We ran LDA on Zn3P2 (Pn-3m) (at a pressure of 8 GPa) and found that its calculated Eg is 0.00 eV. When Zn3P2 (tetragonal, P42/nmc) at ambient pressure is measured, the band gap is 1.5 eV (direct). When SnCSi2O8 (C2) (at 4 GPa) is calculated with LDA, the calculated Eg is 2.83 eV. We ran PBE0@PBE on Ga3AlP3As (Amm2) (+2.4% [100] uniaxial strain) and found that its calculated Eg is 2.54 eV. We ran r2SCAN on Ge2ZrSiO6 (Pmm2) and found that its calculated Eg is 2.06 eV. When a 2D form of MgGeBr5Cl is calculated with LDA, the calculated Eg is 1.65 eV. When ZrO2 (P42/nmc) is calculated with GW (G0W0@PBE), the calculated Eg is 5.55 eV. In experiments on ZrO2 (P42/nmc), the band gap is 5.8 eV (tetragonal). When Ti3V2N5 (R-3m) (+3% uniaxial strain along [0001]) is calculated with PBEsol, the calculated Eg is 0.00 eV. We ran AM05 on LaLuO3 (P3m1) (-0.8% uniaxial strain along [0001]) and found that its calculated Eg is 4.21 eV. Experiment gives unstrained LaLuO3 (perovskite, Pnma) an optical gap of 5.6 eV.